When monoclinic LiMoP2O7 [P2_1] is calculated with r2SCAN+U and HSE06 (remark: signs depend on the cell's orientation), the piezoelectric coefficient e14 is -0.06 C/m², the piezoelectric coefficient e16 is -0.03 C/m², the piezoelectric coefficient e21 is -0.10 C/m², the piezoelectric coefficient e22 is -0.13 C/m², the piezoelectric coefficient e23 is -0.27 C/m² and the piezoelectric coefficient e25 is 0.02 C/m². We ran r2SCAN+U on NaFePO4 [Pnma] and found that its highest phonon frequency ω_max is 1142 cm-1, its highest Γ-point LO phonon wavenumber is 1142 cm-1, its average phonon wavenumber is 431 cm-1, its Debye temperature from the mean phonon frequency is 827 K, its largest phonon band gap is 303 cm-1 and its zero-point energy (ZPE) is 80.2 meV atom⁻¹.